r²SCAN predicts that Zn at the (20-21)[1-210] symmetric tilt grain boundary in hcp Ru (1.39 solute atoms per nm²) (remark: this method missed its lab check) has a segregation energy at the most stable site, relative to the most stable site in bulk Ru (negative = bound) of -0.75 eV.